- Si(100)-2×1 fully covered by H–Si–Si–NH2 dimers with the same orientation along the row, tetrakis(dimethylamido)hafnium adsorbed on a full inhibitor layer of butanethiol (bound by BuSH + NH2* → C4H9S* + NH3; 3.4 per nm²), 1.18 nm² supercell, gas pressure 10 Pa: transition-state theory on rev-vdW-DF2//r2SCAN+rVV10 (remark: not checked against measurements; with estimated vibrations) log10 of the equilibrium fractional coverage by the intact molecule, ignoring reactions (250 °C) -10.3
- (-111) facet of monoclinic HfO2 bearing 2.3 terminal and 2.3 bridging hydroxyl (OH) groups per square nanometer, RuO4 adsorbed, 1.31 nm² supercell, gas pressure 10 Pa: transition-state theory on ωB97M-V//r2SCAN+rVV10 (remark: not checked against measurements) log10 of the equilibrium fractional coverage by the intact molecule, ignoring reactions (250 °C) -3.7